Simulation summary

HSE gives HfCo3 [Pm-3m] (using the HfIr3 cell parameters) a density of states within about 0.2 eV of the Fermi energy of 0.330 states/eV per atom, an electron spin polarization in an energy window around E_F of 99.96 % and a largest local spin magnetic moment μ_spin of 1.863 μ_B.

PBEsol+DMFT predicts that Pd4PtAg4 [I4/mmm] (+2% uniaxial strain along [001], other dimensions held) has a calculated band gap E_g of 0.00 eV.